Simulation summary

InBN2 [P3m1] | MGGAC | hole effective mass mh* harmonically averaged over directions 0.453 m_e